## copper chromium sulfide Cu2CrS4 (I-42m, no. 121), conduction electrons
HSE06 + spin-orbit coupling results
maximum power factor divided by relaxation time at room temperature: 13 ×10¹⁰ W/(m K² s)
maximum power factor divided by relaxation time at 600 K: 30 ×10¹⁰ W/(m K² s)
maximum power factor divided by relaxation time at 900 K: 37 ×10¹⁰ W/(m K² s)

## O8PbRb2Se2 (R-3m, no. 166), hole carriers
r2SCAN + spin-orbit coupling results
maximum power factor divided by relaxation time at room temperature: 16 ×10¹⁰ W/(m K² s)
maximum power factor divided by relaxation time at 600 K: 23 ×10¹⁰ W/(m K² s)
maximum power factor divided by relaxation time at 900 K: 25 ×10¹⁰ W/(m K² s)

## B2Ba2CaO14Si4 (I-42m, no. 121), hole carriers
r2SCAN + spin-orbit coupling results
remark: The holes are so heavy that they may hop rather than move in bands, which the calculation assumes
maximum power factor divided by relaxation time at room temperature: 1.2 ×10¹⁰ W/(m K² s)
maximum power factor divided by relaxation time at 600 K: 2.6 ×10¹⁰ W/(m K² s)
maximum power factor divided by relaxation time at 900 K: 2.7 ×10¹⁰ W/(m K² s)

## BaAg2TiSe3S (P1), holes
HSE06 + spin-orbit coupling results
maximum power factor divided by relaxation time at room temperature: 2.7 ×10¹⁰ W/(m K² s)
maximum power factor divided by relaxation time at 600 K: 7.4 ×10¹⁰ W/(m K² s)
maximum power factor divided by relaxation time at 900 K: 13 ×10¹⁰ W/(m K² s)

## strontium aluminum arsenide Sr3AlAs3 (Cmce, no. 64), conduction electrons
HSE06 + spin-orbit coupling results
maximum power factor divided by relaxation time at room temperature: 4.0 ×10¹⁰ W/(m K² s)
maximum power factor divided by relaxation time at 600 K: 12 ×10¹⁰ W/(m K² s)
maximum power factor divided by relaxation time at 900 K: 22 ×10¹⁰ W/(m K² s)

## SrS2O7 (strontium pyrosulfate) (P-1, no. 2), conduction electrons
r2SCAN + spin-orbit coupling results
maximum power factor divided by relaxation time at room temperature: 3.3 ×10¹⁰ W/(m K² s)
maximum power factor divided by relaxation time at 600 K: 9.3 ×10¹⁰ W/(m K² s)
maximum power factor divided by relaxation time at 900 K: 16 ×10¹⁰ W/(m K² s)

## CuHg2BS4 (I-4), electrons
r2SCAN + spin-orbit coupling results
remark: The undoped crystal's own electrons and holes change the coefficient by 10 μV/K or more up to 10¹⁸ per cm³ at 600 K and up to 10¹⁹ at 900 K, and the second set's often at heavier doping and lower temperature too. Those values hang on the gap, and on giving electrons and holes the same relaxation time. r2SCAN usually makes a gap too narrow. HSE06 gives these bands a gap of 1.27 eV
largest ratio of power factor to scattering time at room temperature with a thermopower of at least 100 μV/K in magnitude: 1.3 ×10¹⁰ W/(m K² s)
largest ratio of power factor to scattering time at 600 K with a thermopower of at least 100 μV/K in magnitude: 4.4 ×10¹⁰ W/(m K² s)

## ClErS (Pmmn, no. 59), hole carriers
r2SCAN + spin-orbit coupling results
largest ratio of power factor to scattering time at room temperature with a thermopower of at least 100 μV/K in magnitude: 8.1 ×10¹⁰ W/(m K² s)